First-principles data

At the r²SCAN+rVV10 level, a surface N atom (bonded to 3 Si; 2.8 Å below the surface's top heavy atom; one of 6 alike) of amorphous Si2N2O with 1.7 NH2, 3.4 OH and 3.4 NH per nm² (remark: one small patch, and a learned potential made the glass; the surface is metastable, as it has a lower form) shows a minimum N–Si bond length of 1.69 Å and a largest bond length d(N–Si) of 1.77 Å.